DFT results

gaseous InH2, name: indium dihydride | ωB97X-D3(BJ) | center–ligand internuclear distance R(In–H): 1.749 angstrom | H–In–H interatomic angle: 121 °
gaseous [InH2(NEt2)]2 | PBE0-D3(BJ) | In-L bond length (L bound through H): 1.724 angstrom | In-L bond length (L bound through N): 2.230 angstrom | IAO charge on the central In: 0.60 e | atoms-in-molecules (AIM) charge of the central In atom: 1.28 e | internuclear distance between the central atoms: 3.254 angstrom
gaseous InH(NH2)2⁺, doublet, cation of: diamidohydridoindium | ωB97X-D3(BJ) | center–ligand internuclear distance R(In–H): 1.655 angstrom | min. In-N distance (centre to ligand): 1.942 angstrom | longest center-to-ligand In–N distance: 2.305 angstrom | min ∠H-In-N: 105 ° | widest angle at indium between In–H and In–N bonds: 157 ° | N–In–N interatomic angle: 97 °
gaseous InH2(OiPr)⁺, doublet, cation of: dihydrido(isopropoxo)indium | ωB97X-D3(BJ) | center–ligand internuclear distance R(In–H): 1.674 angstrom | In–O distance: 2.234 angstrom | H–In–H interatomic angle: 159 ° | ∠H–In–O: 101 °
gaseous InH(NMe2), name: (dimethylamido)hydridoindium | ωB97X-D3(BJ) | center–ligand internuclear distance R(In–H): 1.755 angstrom | In–N distance: 2.026 angstrom | ∠H–In–N: 115 °